Simulation summary

Ge$_{2}$Si$_{3}$C$_{3}$ (#6)
functional: r2SCAN+SOC
electronic density of states near the Fermi level (within about 0.4 eV): 0.168 states/eV per atom

Ir$_{2}$RhAl$_{4}$ (#10)
functional: DFT (PBEsol)
electronic density of states near the Fermi level (within about 0.4 eV): 0.394 states/eV per atom
E$_{mix}$ (ref. Ir$_{3}$Al$_{4}$ and Rh$_{3}$Al$_{4}$, both R$\bar{3}$m): 6.915 meV atom⁻¹

Heusler PbPd2Dy
functional: OFR2
electronic density of states near the Fermi level (within about 0.4 eV): 1.443 states/eV per atom
spin polarisation near the Fermi level: -66.55 %
maximum spin magnetic moment on a single atom: 4.576 Bohr magnetons

TaPd$_{7}$ (#12), neutral palladium vacancy defect (next to 12 Pd), 32-atom cell
functional: DFT (PBEsol)
electronic density of states near the Fermi level (within about 0.4 eV): 0.675 states/eV per atom

Sr$_{2}$Ca$_{2}$Au (#12), potassium-on-strontium substitution, 1 in 12
functional: HSE12s
remark: doubtful: the cells may differ in a second way, such as a distortion that only some of them made, so their differences needn't come from the stated change
electronic density of states near the Fermi level (within about 0.4 eV): 0.830 states/eV per atom

L12 VCo$_{3}$, ruthenium-on-vanadium substitution, 1 in 8
functional: DFT-LDA
electronic density of states near the Fermi level (within about 0.4 eV): 1.127 states/eV per atom

La$_{3}$CoAl$_{3}$Sn$_{2}$ (#157), neutral tin vacancy defect, 27-atom cell
functional: LAK
electronic density of states near the Fermi level (within about 0.4 eV): 0.512 states/eV per atom

Pt$_{3}$Ni$_{5}$GeSi$_{3}$ (#6), neutral silicon vacancy defect (next to 6 Ni and 3 Pt), 24-atom cell
functional: HSE06 hybrid DFT
electronic density of states near the Fermi level (within about 0.4 eV): 0.315 states/eV per atom

LaMnSiN (#129), zinc-on-manganese substitution, 1 in 8
functional: HSE06 hybrid DFT
electronic density of states near the Fermi level (within about 0.4 eV): 0.288 states/eV per atom
spin polarisation near the Fermi level: -27.67 %
total spin moment m$_{s}$ of the cell: 24.44 Bohr magnetons
maximum spin magnetic moment on a single atom: 3.599 Bohr magnetons

Zr$_{2}$NiAl$_{8}$ (#123)
functional: r2SCAN meta-GGA
electronic density of states near the Fermi level (within about 0.4 eV): 0.348 states/eV per atom

RuCoNiAl (I-4m2), neutral Ni-on-Ru antisite, 32-atom cell
functional: HISS
electronic density of states near the Fermi level (within about 0.4 eV): 0.258 states/eV per atom
spin polarisation near the Fermi level: -5.50 %
total spin moment m$_{s}$ of the cell: 30.1 Bohr magnetons
maximum spin magnetic moment on a single atom: 2.344 Bohr magnetons

CaLaZn (#107), neutral antisite lanthanum on the calcium sublattice, 27-atom cell
functional: DFT (PBEsol)
electronic density of states near the Fermi level (within about 0.4 eV): 1.010 states/eV per atom

Fe$_{11}$Si$_{5}$ (#221), platinum-on-iron substitution (next to 3 Fe and 5 Si), 1 in 22
functional: r2SCAN meta-GGA
electronic density of states near the Fermi level (within about 0.4 eV): 0.693 states/eV per atom
spin polarisation near the Fermi level: -33.16 %
total spin moment m$_{s}$ of the cell: 41.66 Bohr magnetons
maximum spin magnetic moment on a single atom: 2.784 Bohr magnetons

Pd2In3 (P-3m1), Pb substituting for In (6-fold site), 1 in 18
functional: vdW-DF-cx
electronic density of states near the Fermi level (within about 0.4 eV): 0.299 states/eV per atom

Cr23C6 (Fm-3m), Al substituting for Cr (4-fold site), 1 in 23
functional: MS-B86bl
electronic density of states near the Fermi level (within about 0.4 eV): 0.849 states/eV per atom

Ir$_{2}$Ni$_{4}$GaSi (#115), tin-on-silicon substitution, 1 in 4
functional: r2SCAN meta-GGA
electronic density of states near the Fermi level (within about 0.4 eV): 0.740 states/eV per atom
spin polarisation near the Fermi level: -49.65 %
total spin moment m$_{s}$ of the cell: 10.43 Bohr magnetons
maximum spin magnetic moment on a single atom: 0.796 Bohr magnetons

ordered W$_{0.8}$Mo$_{0.2}$Si$_{2}$ (#71), neutral antisite molybdenum on the tungsten sublattice (site 1 of 2), 30-atom cell
functional: r2SCAN meta-GGA
electronic density of states near the Fermi level (within about 0.4 eV): 0.097 states/eV per atom

A15 V$_{3}$Ir, zirconium-on-vanadium substitution, 1 in 24
functional: HSE06 hybrid DFT
electronic density of states near the Fermi level (within about 0.4 eV): 0.414 states/eV per atom

Mo$_{3}$RuC$_{2}$N$_{2}$ (#164), manganese-on-molybdenum substitution (next to 3 C and 3 N), 1 in 12
functional: DFT (PBEsol)
electronic density of states near the Fermi level (within about 0.4 eV): 0.545 states/eV per atom

SrGaSi (I41md), neutral Sr vacancy, 30-atom cell
functional: HSE06 hybrid DFT
electronic density of states near the Fermi level (within about 0.4 eV): 0.278 states/eV per atom

ZnNi2Se4 (I41/amd)
functional: HSE06 hybrid DFT
electronic density of states near the Fermi level (within about 0.4 eV): 0.526 states/eV per atom

TaWSe$_{4}$ (#51), neutral antisite tungsten on the selenium sublattice (next to 2 Ta and 1 W), 24-atom cell
functional: optB88-vdW
electronic density of states near the Fermi level (within about 0.4 eV): 0.335 states/eV per atom

ZrTa$_{2}$Pt$_{2}$Se$_{10}$ (#156), bismuth-on-platinum substitution (site 2 of 2), 1 in 6
functional: HSE06+D3(BJ)
electronic density of states near the Fermi level (within about 0.4 eV): 0.277 states/eV per atom

L12 Fe3Ga (Pm-3m), Ni substituting for Ga, 1 in 8
functional: DFT (PBEsol)
electronic density of states near the Fermi level (within about 0.4 eV): 0.862 states/eV per atom
spin polarisation near the Fermi level: -4.32 %
total spin moment m$_{s}$ of the cell: 54.12 Bohr magnetons
maximum spin magnetic moment on a single atom: 2.294 Bohr magnetons